{"formula": "Mn4FeCo2", "sg": "P4/nmm", "xc": "DFT-r2SCAN", "largest atomic moment [μB]": 3.46, "magnetisation [T]": 0.00, "size of the spin polarisation at Fermi level [%]": 0.0}
{"formula": "Ni2FeOsO6", "sg": "R3", "xc": "r2SCAN+U", "largest atomic moment [μB]": 3.84, "magnetisation [T]": 0.23, "lead of parallel spins over the best other order [meV per magnetic atom]": -23}
{"formula": "BeCrMnO4", "sg": "P21/c, no. 14", "xc": "r2SCAN+U", "largest atomic moment [μB]": 3.38, "magnetisation [T]": 0.54, "lead of parallel spins over the best other order [meV per magnetic atom]": -21}
{"formula": "As4Ba2Be3Fe", "sg": "P4/nmm, no. 129", "xc": "DFT-r2SCAN", "largest atomic moment [μB]": 2.85, "magnetisation [T]": 0.00, "size of the spin polarisation at Fermi level [%]": 0.0, "lead of parallel spins over the best other order [meV per magnetic atom]": -256}
{"formula": "Au3Ni2O10Rb5", "sg": "P1, no. 1", "xc": "r2SCAN+U", "remark": "the magnetic order is undecided", "largest atomic moment [μB]": 0.84, "magnetisation [T]": 0.05, "lead of parallel spins over the best other order [meV per magnetic atom]": 0.0}
{"formula": "Cl6CsNiW", "sg": "P312, no. 149", "xc": "r2SCAN+U+rVV10", "remark": "the magnetic order is undecided", "largest atomic moment [μB]": 1.92, "magnetisation [T]": 0.04, "lead of parallel spins over the best other order [meV per magnetic atom]": -19}
{"formula": "B4EuFe2Os2", "sg": "P-4, no. 81", "xc": "DFT-PBE", "largest atomic moment [μB]": 6.50, "magnetisation [T]": 0.54, "size of the spin polarisation at Fermi level [%]": 65, "lead of parallel spins over the best other order [meV per magnetic atom]": -52}
{"formula": "Au2FeMn", "sg": "Fm-3m, no. 225", "xc": "r2SCAN+rVV10", "largest atomic moment [μB]": 4.16, "magnetisation [T]": 0.00, "size of the spin polarisation at Fermi level [%]": 0.0, "lead of parallel spins over the best other order [meV per magnetic atom]": -100}
{"formula": "Cr2KO6Ru", "sg": "C2221, no. 20", "xc": "DFT-r2SCAN", "remark": "the magnetic order is undecided", "largest atomic moment [μB]": 2.30, "magnetisation [T]": 0.24, "lead of parallel spins over the best other order [meV per magnetic atom]": -124}
{"formula": "AlFeH2O4", "sg": "Fdd2, no. 43", "xc": "r2SCAN+U", "largest atomic moment [μB]": 3.94, "magnetisation [T]": 0.00, "lead of parallel spins over the best other order [meV per magnetic atom]": -128.1}
{"formula": "Al3Co4Mn", "sg": "Im-3m, no. 229", "xc": "r2SCAN+rVV10", "largest atomic moment [μB]": 3.04, "magnetisation [T]": 0.55, "size of the spin polarisation at Fermi level [%]": 28, "lead of parallel spins over the best other order [meV per magnetic atom]": 36}
{"formula": "Ge6Tc7U4", "sg": "Im-3m, no. 229", "xc": "DFT-PBE", "largest atomic moment [μB]": 0.40, "magnetisation [T]": 0.06, "size of the spin polarisation at Fermi level [%]": 46, "lead of parallel spins over the best other order [meV per magnetic atom]": 4}
{"formula": "Gd2PbPt2", "sg": "P4/mbm, no. 127", "xc": "DFT-r2SCAN", "largest atomic moment [μB]": 7.04, "magnetisation [T]": 0.00, "size of the spin polarisation at Fermi level [%]": 0.0, "lead of parallel spins over the best other order [meV per magnetic atom]": -5}
{"formula": "Mn3Ni3As2", "sg": "R3m", "xc": "DFT-r2SCAN", "remark": "the magnetic order is undecided", "largest atomic moment [μB]": 3.83, "magnetisation [T]": 0.00, "size of the spin polarisation at Fermi level [%]": 0.0, "lead of parallel spins over the best other order [meV per magnetic atom]": -3}
{"formula": "NaGd(CN2)2", "sg": "R-3m", "xc": "DFT-r2SCAN", "largest atomic moment [μB]": 6.88, "magnetisation [T]": 0.00, "lead of parallel spins over the best other order [meV per magnetic atom]": -3}
{"formula": "Cl9Fe2Na7O2", "sg": "C2/m, no. 12", "xc": "r2SCAN+U", "largest atomic moment [μB]": 3.78, "magnetisation [T]": 0.00, "lead of parallel spins over the best other order [meV per magnetic atom]": -109}
{"formula": "CsLiMnTe2", "sg": "I-4m2, no. 119", "xc": "r2SCAN+rVV10", "largest atomic moment [μB]": 4.32, "magnetisation [T]": 0.00, "lead of parallel spins over the best other order [meV per magnetic atom]": -79}
{"formula": "Co3Ni3Ti2", "sg": "P63/mmc, no. 194", "xc": "DFT-r2SCAN", "largest atomic moment [μB]": 1.25, "magnetisation [T]": 0.36, "size of the spin polarisation at Fermi level [%]": 75, "lead of parallel spins over the best other order [meV per magnetic atom]": 70}
{"formula": "Ba2FeMnO6", "sg": "P-3m1, no. 164", "xc": "r2SCAN+U", "largest atomic moment [μB]": 3.44, "magnetisation [T]": 0.00, "size of the spin polarisation at Fermi level [%]": 0.0, "lead of parallel spins over the best other order [meV per magnetic atom]": -34}
{"formula": "Cl8MnNa6", "sg": "Fm-3m, no. 225", "xc": "DFT-r2SCAN", "largest atomic moment [μB]": 4.47, "magnetisation [T]": 0.00, "lead of parallel spins over the best other order [meV per magnetic atom]": -1}
{"formula": "Fe11Na2O17", "sg": "R-3m, no. 166", "xc": "r2SCAN+U", "largest atomic moment [μB]": 3.94, "magnetisation [T]": 0.00, "lead of parallel spins over the best other order [meV per magnetic atom]": -226}
{"formula": "CrF6NiRb", "sg": "P42/mmc, no. 131", "xc": "DFT-r2SCAN", "largest atomic moment [μB]": 2.45, "magnetisation [T]": 0.47, "lead of parallel spins over the best other order [meV per magnetic atom]": 6}
{"formula": "Cu2LaO4", "sg": "I41/a, no. 88", "xc": "DFT-PBE", "largest atomic moment [μB]": 0.37, "magnetisation [T]": 0.00, "size of the spin polarisation at Fermi level [%]": 0.0, "lead of parallel spins over the best other order [meV per magnetic atom]": -1}
{"formula": "H6MnZr2", "sg": "I4/mmm, no. 139", "xc": "DFT-r2SCAN", "largest atomic moment [μB]": 3.35, "magnetisation [T]": 0.00, "size of the spin polarisation at Fermi level [%]": 0.0, "lead of parallel spins over the best other order [meV per magnetic atom]": -36.7}
{"formula": "AlNa3Ni2O6", "sg": "C2, no. 5", "xc": "r2SCAN+U", "largest atomic moment [μB]": 1.67, "magnetisation [T]": 0.00, "lead of parallel spins over the best other order [meV per magnetic atom]": -2}
{"formula": "ZrCo2Al5", "sg": "I4/mmm", "xc": "DFT-r2SCAN", "largest atomic moment [μB]": 0.28, "magnetisation [T]": 0.05, "size of the spin polarisation at Fermi level [%]": 18, "lead of parallel spins over the best other order [meV per magnetic atom]": 3}
{"formula": "Ba3FeNbO7", "sg": "I4mm, no. 107", "xc": "DFT-r2SCAN", "largest atomic moment [μB]": 3.70, "magnetisation [T]": 0.00, "lead of parallel spins over the best other order [meV per magnetic atom]": -189}
{"formula": "Eu2F2HI", "sg": "P3m1, no. 156", "xc": "DFT-r2SCAN", "largest atomic moment [μB]": 6.74, "magnetisation [T]": 1.40, "lead of parallel spins over the best other order [meV per magnetic atom]": 1}
{"formula": "CrHO2Sr", "sg": "P42/mmc, no. 131", "xc": "r2SCAN+rVV10", "largest atomic moment [μB]": 2.19, "magnetisation [T]": 0.00, "lead of parallel spins over the best other order [meV per magnetic atom]": -167}
{"formula": "B6Gd2Nb", "sg": "P6/mmm, no. 191", "xc": "DFT-PBE", "largest atomic moment [μB]": 6.91, "magnetisation [T]": 0.00, "size of the spin polarisation at Fermi level [%]": 0.0, "lead of parallel spins over the best other order [meV per magnetic atom]": -7}
{"formula": "F11NaPdZr2", "sg": "C2/m, no. 12", "xc": "DFT-r2SCAN", "largest atomic moment [μB]": 1.47, "magnetisation [T]": 0.10, "lead of parallel spins over the best other order [meV per magnetic atom]": 0.0}
{"formula": "CuFeO5P", "sg": "Pnma, no. 62", "xc": "r2SCANh", "largest atomic moment [μB]": 3.90, "magnetisation [T]": 0.00, "lead of parallel spins over the best other order [meV per magnetic atom]": -23}